Simulation summary

compound; space group; system; method; remark; surface energy [J/m2]
Sr2CuTeO6; I4/m; (101) surface; r2SCAN+U; perhaps lowered by a distortion; 1.05
Pd2HfGa; P63/mmc; (10-10) surface; r²SCAN; -; 1.87